First-principles data

formula	system	functional	remark	result
amorphous SiO2 with 4.1 OH per nm²	methoxo(methyl)bis(methylcyclopentadienyl)hafnium adsorbed on a full inhibitor layer of butylphosphonic acid (bound by BuPO3H2 + OH* → PC4H10O3* + H2O; 3.4 per nm²), less one molecule per cell,, 1.45 nm² cell, gas at 10 Pa	transition-state theory on HSE06-D3(BJ)//r2SCAN+rVV10	not checked against measurements; a better pose may have been missed; one patch of a glass that a learned potential made; the slab has a lower form; with estimated vibrations	log10 of the equilibrium fractional coverage by the intact molecule, ignoring reactions (250 °C) -6.2
a-HfO2 with a surface OH coverage of 6.7 per nm²	bis(cyclopentadienyl)dimethylhafnium adsorbed on a full inhibitor layer of bis(dimethylamino)dimethylsilane (bound by SiMe2(NMe2)2 + H* → SiC4H12N* + C2H7N; 1.7 per nm²), 1.19 nm² slab cell, gas phase at 10 Pa	transition-state theory on HSE06-D3(BJ)//r2SCAN+rVV10	not checked against measurements; one patch of a glass that a learned potential made; with estimated vibrations	log10 of the equilibrium fractional coverage by the intact molecule, ignoring reactions (250 °C) -7.7
bare Ru(0001) slab	HfCl4 adsorbed on a full inhibitor layer of 1,2,4-triazole (bound by triazole → C2H3N3*; 3.8 per nm²), 1.57 nm² slab cell, gas phase at 10 Pa	transition-state theory on r2SCAN+rVV10	not checked against measurements; with estimated vibrations	log10 of the equilibrium fractional coverage by the intact molecule, ignoring reactions (250 °C) 0.0
bare W(110) slab	tetrakis(dimethylamido)zirconium adsorbed, 1.13 nm² slab cell, gas phase at 10 Pa	transition-state theory on rev-vdW-DF2//r2SCAN+rVV10	this method missed its lab check on desorption	log10 of the equilibrium fractional coverage by the intact molecule, ignoring reactions (250 °C) 0.0
amorphous Si3N4 with 4.3 NH2 and 4.3 NH per 100 Å² of surface	1,3-dimethylimidazol-2-ylidene adsorbed, 1.16 nm² slab cell, gas phase at 10 Pa	transition-state theory on optB88-vdW//r2SCAN+rVV10	not checked against measurements; one patch of a glass that a learned potential made; the slab has a lower form	log10 of the equilibrium fractional coverage by the intact molecule, ignoring reactions (250 °C) -2.8
clean TiN(100) surface	WF6 adsorbed on a full inhibitor layer of acetic acid (bound by AcOH → C2H3O2* + ½ H2; 5.6 per nm²), 1.78 nm² slab cell, gas phase at 10 Pa	transition-state theory on optB88-vdW//r2SCAN+rVV10	not checked against measurements; its electronic state is in doubt; the adsorbed precursor is ionized, so this holds only at about one per cell; with estimated vibrations	log10 of the equilibrium fractional coverage by the intact molecule, ignoring reactions (400 °C) -4.9
a-TiO2 with a surface OH coverage of 4.1 per nm²	MoCl5 adsorbed on a full inhibitor layer of aniline (bound by aniline + OH* → C6H6N* + H2O; 2.7 per nm²), 1.46 nm² slab cell, gas phase at 10 Pa	transition-state theory on rev-vdW-DF2//r2SCAN+rVV10	not checked against measurements; its electronic state is in doubt; one patch of a glass that a learned potential made; with estimated vibrations	log10 of the equilibrium fractional coverage by the intact molecule, ignoring reactions (400 °C) -6.4
amorphous Al2O3 with 7.2 OH per nm²	MoO2Cl2 adsorbed on a full inhibitor layer of iodoethane (bound by EtI + H* → C2H5* + HI; 4.5 per nm²), 1.11 nm² cell, gas at 10 Pa	transition-state theory on optB88-vdW//r2SCAN+rVV10	not checked against measurements; one patch of a glass that a learned potential made; the slab has a lower form; with estimated vibrations	log10 of the equilibrium fractional coverage by the intact molecule, ignoring reactions (400 °C) -6.3